With r2SCAN, we obtain for Y4GeS3 (space group R-3m) a reflectance (450 nm) of 26 %, a reflectance (550 nm) of 32 %, a reflectance (633 nm) of 38 % and a reflectance (650 nm) of 39 %.